First-principles data

Calculations on Cd2HgBe2Se5 in R3m with SevenNet-0+D3(BJ) (machine-learned potential) yield a C44 of 9.35 GPa, a Poisson's ratio (Hill) of 0.390, a polycrystalline P-wave velocity of 3.632 km s⁻¹, a transverse sound velocity vt of the polycrystalline aggregate of 1.542 km s⁻¹ and a Debye temperature from elastic constants of 180.6 K.
Calculations on MgCdCu2O4 in R3m with SevenNet-l3i5 (machine-learned potential) yield a C44 of 9.70 GPa, a Poisson's ratio (Hill) of 0.433, a polycrystalline P-wave velocity of 5.035 km s⁻¹, a transverse sound velocity vt of the polycrystalline aggregate of 1.734 km s⁻¹ and a Debye temperature from elastic constants of 249.0 K.
Calculations on VPd2Ag in P4/mmm with PET-OMAD-S (machine-learned potential) yield a C44 of 82.78 GPa, a Poisson's ratio (Hill) of 0.329, a polycrystalline P-wave velocity of 4.918 km s⁻¹, a transverse sound velocity vt of the polycrystalline aggregate of 2.481 km s⁻¹ and a Debye temperature from elastic constants of 338.8 K.
With PET-MAD-S 1.6 (machine-learned potential), we obtain for MgZr2Au in P4mm a C44 of 55.87 GPa, a Poisson's ratio (Hill) of 0.325, a polycrystalline P-wave velocity of 3.816 km s⁻¹, a transverse sound velocity vt of the polycrystalline aggregate of 1.945 km s⁻¹ and a Debye temperature from elastic constants of 235.4 K.
Calculations on MgBe2N2 in P-3m1 with PET-OMAD-S (machine-learned potential) yield a C44 of 161.2 GPa, a Poisson's ratio (Hill) of 0.148, a polycrystalline P-wave velocity of 11.74 km s⁻¹, a transverse sound velocity vt of the polycrystalline aggregate of 7.548 km s⁻¹ and a Debye temperature from elastic constants of 1256 K.
With PBEsol, we obtain for ZnHg3S2Te2 in R3m a C44 of 14.23 GPa, a Poisson's ratio (Hill) of 0.354, a polycrystalline P-wave velocity of 3.167 km s⁻¹, a transverse sound velocity vt of the polycrystalline aggregate of 1.504 km s⁻¹ and a Debye temperature from elastic constants of 165.6 K.
With PET-OMat-S (machine-learned potential), we obtain for Ti4C2SbAs in P-6m2 a C44 of 102.1 GPa, a Poisson's ratio (Hill) of 0.275, a polycrystalline P-wave velocity of 6.432 km s⁻¹, a transverse sound velocity vt of the polycrystalline aggregate of 3.583 km s⁻¹ and a Debye temperature from elastic constants of 490.5 K.
With PET-MAD-S 1.6 (machine-learned potential), we obtain for barium thioaluminate (BaAl2S4) in I422 a C44 of 22.45 GPa, a Poisson's ratio (Hill) of 0.243, a polycrystalline P-wave velocity of 4.701 km s⁻¹, a transverse sound velocity vt of the polycrystalline aggregate of 2.737 km s⁻¹ and a Debye temperature from elastic constants of 306.0 K.
Calculations on NiCuTe in F-43m with PBEsol yield a C44 of 28.31 GPa, a free-carrier plasma energy averaged over all directions of 5.683 eV, a direction-averaged ρλ of 9.834 10⁻¹⁶ Ω m², a Poisson's ratio (Hill) of 0.411, a polycrystalline P-wave velocity of 4.180 km s⁻¹ and a transverse sound velocity vt of the polycrystalline aggregate of 1.626 km s⁻¹.
With PET-MAD-S 1.6 (machine-learned potential), we obtain for BaCd2AuZn in I4mm a C44 of 23.27 GPa, a Poisson's ratio (Hill) of 0.360, a polycrystalline P-wave velocity of 2.908 km s⁻¹, a transverse sound velocity vt of the polycrystalline aggregate of 1.358 km s⁻¹ and a Debye temperature from elastic constants of 155.2 K.
With PET-MAD-S 1.6 (machine-learned potential), we obtain for MgSc3Pd2 in P4/mmm a C44 of 41.17 GPa, a Poisson's ratio (Hill) of 0.315, a polycrystalline P-wave velocity of 4.434 km s⁻¹, a transverse sound velocity vt of the polycrystalline aggregate of 2.304 km s⁻¹ and a Debye temperature from elastic constants of 284.6 K.
Calculations on InGa2P2As in I-4m2 with PET-MAD-S 1.6 (machine-learned potential) yield a C44 of 50.68 GPa, a Poisson's ratio (Hill) of 0.258, a HV (empirical estimate) of 5.866 GPa, a polycrystalline P-wave velocity of 5.017 km s⁻¹, a transverse sound velocity vt of the polycrystalline aggregate of 2.866 km s⁻¹ and a Debye temperature from elastic constants of 333.9 K.
Calculations on In4GaAs2P3 in R3m with PBEsol yield a C44 of 27.49 GPa, a Poisson's ratio (Hill) of 0.291, a HV (empirical estimate) of 4.649 GPa, a polycrystalline P-wave velocity of 4.553 km s⁻¹, a transverse sound velocity vt of the polycrystalline aggregate of 2.471 km s⁻¹ and a Debye temperature from elastic constants of 279.2 K.
With GFN1-xTB (tight binding), we obtain for Al5P2As3 in I-4m2 a C44 of 41.86 GPa, a Poisson's ratio (Hill) of 0.301, a HV (empirical estimate) of 4.761 GPa, a polycrystalline P-wave velocity of 5.835 km s⁻¹, a transverse sound velocity vt of the polycrystalline aggregate of 3.114 km s⁻¹ and a Debye temperature from elastic constants of 372.3 K.
Calculations on Cd5SSe3Te in I4mm with PET-OMAD-S (machine-learned potential) yield a C44 of 20.73 GPa, a Poisson's ratio (Hill) of 0.332, a polycrystalline P-wave velocity of 3.617 km s⁻¹, a transverse sound velocity vt of the polycrystalline aggregate of 1.816 km s⁻¹ and a Debye temperature from elastic constants of 213.4 K.
With SevenNet-0 (machine-learned potential), we obtain for PbTe3 in P4/mmm a C44 of 6.01 GPa, a Poisson's ratio (Hill) of 0.346, a polycrystalline P-wave velocity of 2.893 km s⁻¹, a transverse sound velocity vt of the polycrystalline aggregate of 1.403 km s⁻¹ and a Debye temperature from elastic constants of 144.8 K.
With PET-OMat-S (machine-learned potential), we obtain for Y2LaCu in P4mm a C44 of 24.84 GPa, a Poisson's ratio (Hill) of 0.300, a polycrystalline P-wave velocity of 3.433 km s⁻¹, a transverse sound velocity vt of the polycrystalline aggregate of 1.835 km s⁻¹ and a Debye temperature from elastic constants of 200.2 K.
With PBEsol, we obtain for PdIn2 in Fm-3m a C44 of 28.84 GPa, a free-carrier plasma energy averaged over all directions of 8.040 eV, a direction-averaged ρλ of 9.124 10⁻¹⁶ Ω m², a Poisson's ratio (Hill) of 0.363, a polycrystalline P-wave velocity of 3.833 km s⁻¹ and a transverse sound velocity vt of the polycrystalline aggregate of 1.776 km s⁻¹.
Calculations on BaSrZn2Si2 in P-3m1 with PET-OMat-S (machine-learned potential) yield a C44 of 30.52 GPa, a Poisson's ratio (Hill) of 0.200, a polycrystalline P-wave velocity of 4.524 km s⁻¹, a transverse sound velocity vt of the polycrystalline aggregate of 2.771 km s⁻¹ and a Debye temperature from elastic constants of 308.2 K.
With PET-OMAD-S (machine-learned potential), we obtain for MoWSi2C4 in P3m1 a C44 of 61.89 GPa, a Poisson's ratio (Hill) of 0.331, a polycrystalline P-wave velocity of 7.012 km s⁻¹, a transverse sound velocity vt of the polycrystalline aggregate of 3.525 km s⁻¹ and a Debye temperature from elastic constants of 522.1 K.
With PET-OMat-S (machine-learned potential), we obtain for Sc4RuAg3 in P4/mmm a C44 of 43.90 GPa, a Poisson's ratio (Hill) of 0.324, a polycrystalline P-wave velocity of 4.595 km s⁻¹, a transverse sound velocity vt of the polycrystalline aggregate of 2.347 km s⁻¹ and a Debye temperature from elastic constants of 291.7 K.
With PET-OMat-S (machine-learned potential), we obtain for RbNaMg2Sb2 in P4mm a C44 of 7.19 GPa, a Poisson's ratio (Hill) of 0.239, a polycrystalline P-wave velocity of 2.889 km s⁻¹, a transverse sound velocity vt of the polycrystalline aggregate of 1.691 km s⁻¹ and a Debye temperature from elastic constants of 173.8 K.
With SevenNet-0 (machine-learned potential), we obtain for InGeSbTe3 in P3m1 a C44 of 25.14 GPa, a Poisson's ratio (Hill) of 0.280, a polycrystalline P-wave velocity of 2.953 km s⁻¹, a transverse sound velocity vt of the polycrystalline aggregate of 1.633 km s⁻¹ and a Debye temperature from elastic constants of 171.3 K.
Calculations on SrCaAlGa in F-43m with HSEsol yield a C44 of 40.64 GPa, a Poisson's ratio (Hill) of 0.217, a polycrystalline P-wave velocity of 4.477 km s⁻¹, a transverse sound velocity vt of the polycrystalline aggregate of 2.692 km s⁻¹ and a Debye temperature from elastic constants of 296.2 K.